Calculated properties

NdScO<sub>3</sub> (001)/TiS<sub>3</sub> (10-1) | r2SCAN+rVV10 with HSE06 band edges (remark: 4f levels left out) | valence-band edge of NdScO<sub>3</sub> above that of TiS<sub>3</sub>: -1.83 eV | conduction-band edge of NdScO<sub>3</sub> above that of TiS<sub>3</sub>: 3.20 eV
Pnma GeSe(001) on P-4m2 Ga2AsP(100) [zincblende (110)] | r2SCAN+rVV10 with HSE06 band edges | valence-band edge of GeSe above that of Ga<sub>2</sub>AsP: 0.08 eV | conduction-band edge of GeSe above that of Ga<sub>2</sub>AsP: -0.34 eV